First-principles data

compound & symmetry & functional & remark & ρ$_{calc}$ [g cm⁻³] \\
\hline
Ir$_{3}$Sn$_{4}$Sr$_{2}$Zn & P$\bar{4}$m2 & DFT (r2SCAN) & - & 9.46 \\
PdPtCuGa & F-43m & DFT (r2SCAN) & elastically unstable & 13.1 \\